Q: What does HISS give for a neutral platinum monovacancy (VPt) (site 1 of 4) in W-Pt-Cu compound WPt9Cu2 [P4/mmm] (48 atoms per supercell)?
A: The density of states within about 0.4 eV of the Fermi energy is 0.558 states/eV per atom.

Task: estimate the DFT (r2SCAN) result for W substituting for Nb (next to 8 Mn and 6 Nb) in Nb3Mn2Ru [P4/mmm] (1 in 12).
Answer: density of states within about 0.4 eV of the Fermi energy 0.787 states/eV per atom

Q: What does TASK give for a neutral strontium monovacancy (VSr) in Sr-Ca-Zn compound Sr2CaZn9 [C2/m] (36 atoms per supercell)?
A: The density of states within about 0.4 eV of the Fermi energy is 0.398 states/eV per atom.

Q: What does DFT-PBEsol give for copper aluminum telluride (Cu3AlTe4) [I-42m]?
A: The density of states within about 0.4 eV of the Fermi energy is 0.544 states/eV per atom.

Q: What does r2SCAN+rVV10 give for a neutral oxygen monovacancy (VO) (site 4 of 6) in tungsten titanium oxide (WTi3O8) [Pmm2] (24 atoms per supercell) (remark: doubtful: the average over energy may be far from the value at the Fermi level itself, and can even change the other way)?
A: The density of states within about 0.4 eV of the Fermi energy is 0.319 states/eV per atom.

Task: estimate the DFT-PBEsol result for barium silver telluride (BaAg3Te3) [R-3].
Answer: density of states within about 0.4 eV of the Fermi energy 0.564 states/eV per atom

Q: What does MS1 give for a substitutional arsenic impurity at the antimony site (AsSb) in Sr4SbP2 [I-42d] (on 1 of 4 sublattice sites)?
A: The density of states within about 0.4 eV of the Fermi energy is 0.760 states/eV per atom.

Task: estimate the DFT-PBEsol result for SnWS3Te [Imm2].
Answer: density of states within about 0.4 eV of the Fermi energy 0.382 states/eV per atom

Task: estimate the HISS result for the Ca-Ti-Nb-Ir compound CaTiNbIr2 [I-4m2].
Answer: density of states within about 0.4 eV of the Fermi energy 0.474 states/eV per atom

Q: What does hybrid DFT (HSE06) give for La5Si3O [Fmmm]?
A: The density of states within about 0.4 eV of the Fermi energy is 0.649 states/eV per atom.

Task: estimate the OFR2 result for Sb substituting for Pd (10-fold site) in Pd3S [Cmcm] (8.33% Sb).
Answer: density of states within about 0.4 eV of the Fermi energy 0.558 states/eV per atom

Task: estimate the r2SCAN+SOC result for a neutral carbon monovacancy (VC) (site 1 of 2) in Ta5C2N3 [Cm] (30 atoms per supercell).
Answer: density of states within about 0.4 eV of the Fermi energy 0.403 states/eV per atom